Simulation summary

We ran r2SCAN ΔSCF on r2SCAN+rVV10 geometries on a surface Si atom (bonded to 3 N, and to O of the adsorbate; 0.2 Å below the adsorbate-free surface's top heavy atom) beside intact adsorbed O2 on bare (0001) β-Si$_{3}$N$_{4}$ (coverage 0.67 per nm²) (remark: its lab check passed, but had no case like this; the surface is metastable, as it has a lower form; at best metastable, as a reacted form is lower) and found that its E$_{B}$(Si 2p3/2) (adsorbate-free surface E$_{vac}$ = 0, calibrated to one experimental line) is 106.52 eV, its Si 2p3/2 BE shift from the substrate signal is -0.29 eV, its Si 2p3/2 BE shift from the substrate line (initial-state part only) is -0.40 eV and its ΔBE_final(Si 2p3/2) vs. substrate peak is 0.11 eV. When a surface Si atom (bonded to 3 Si, and to Ti of the adsorbate; 0.1 Å below the adsorbate-free surface's top heavy atom; one of 2 alike) beside reacted TiBr4 (split into Br3Ti (on Si) and Br (on Si)) on bare Si(100), with buckled dimers (p(2×2)) (coverage 0.85 per nm²) is calculated with PBEsol ΔSCF on r2SCAN+rVV10 geometries (remark: its lab check passed, but had no case like this; other products may be lower), the E$_{B}$(Si 2p3/2) (adsorbate-free surface E$_{vac}$ = 0, calibrated to one experimental line) is 104.18 eV and the Si 2p3/2 BE shift from the substrate signal is -0.16 eV. We ran PBEsol ΔSCF on r2SCAN+rVV10 geometries on a Si atom (in C3H9Si; bonded to 3 C, and to O of the surface) of the adsorbed product of the step O-H* + SiMe3(NMe2) → O-SiMe3* + HNMe2 on SiO$_{2}$(0001) (α-quartz, 9.7 geminal silanols/nm²) (coverage 0.70 per nm²) (remark: its lab check passed, but had no case like this; the product may have lower forms) and found that its E$_{B}$(Si 2p3/2) (adsorbate-free surface E$_{vac}$ = 0, calibrated to one experimental line) is 106.50 eV and its Si 2p3/2 BE shift from the substrate signal is -1.94 eV. When a surface Si atom (bonded to 3 Co and 3 Si, and to O of the adsorbate; 0.1 Å below the adsorbate-free surface's top heavy atom) beside reacted AlMe2(OiPr) (split into C4H10AlO (on Co and Si) and CH3 (on Si)) on clean CoSi$_{2}$(111) surface with Si–Co–Si trilayer termination (coverage 0.91 per nm²) is calculated with PBEsol ΔSCF on r2SCAN+rVV10 geometries (remark: its lab check passed, but had no case like this; other products may be lower), the binding energy E$_{b}$ of the silicon 2p3/2 level with respect to the Fermi energy after calibration to one experimental line is 99.87 eV and the Si 2p3/2 BE shift from the substrate signal is 0.30 eV. We ran PBEsol ΔSCF on r2SCAN+rVV10 geometries on a surface Si atom (bonded to 4 Ni and Si, and to S of the adsorbate; level with the adsorbate-free surface's top heavy atom) beside reacted MeSH (split into CH3S (on Si) and H (on Si)) on bare (010) surface of NiSi (space group Pnma, b < a and b < c) (coverage 0.89 per nm²) (remark: its lab check passed, but had no case like this; the thin slab distorts; the surface is metastable, as it has a lower form; other products may be lower) and found that its binding energy E$_{b}$ of the silicon 2p3/2 level with respect to the Fermi energy after calibration to one experimental line is 99.74 eV and its Si 2p3/2 BE shift from the substrate signal is -0.02 eV. We ran r2SCAN ΔSCF on r2SCAN+rVV10 geometries on a surface Si atom (bonded to H and 2 Ge, and to O of the adsorbate; 0.3 Å above the adsorbate-free surface's top heavy atom) beside adsorbed atomic O on Si$_{0.5}$Ge$_{0.5}$(100)-(2×1):H with one H per dimer atom (coverage 0.82 per nm²) (remark: one random arrangement of the alloy; a bond of the surface opens) and found that its E$_{B}$(Si 2p3/2) (adsorbate-free surface E$_{vac}$ = 0, calibrated to one experimental line) is 105.05 eV, its Si 2p3/2 BE shift from the substrate signal is 1.10 eV, its Si 2p3/2 BE shift from the substrate line (initial-state part only) is 0.46 eV and its ΔBE_final(Si 2p3/2) vs. substrate peak is 0.64 eV. When a Si atom (in SiH; bonded to H, and to 3 Ir of the surface) of reacted SiH4 (split into SiH (on Ir) and 3 × H (on Ir)) on bare Ir(111) (coverage 0.98 per nm²) is calculated with PBEsol ΔSCF on r2SCAN+rVV10 geometries (remark: its lab check passed, but had no case like this; other products may be lower), the binding energy E$_{b}$ of the silicon 2p3/2 level with respect to the Fermi energy after calibration to one experimental line is 99.94 eV.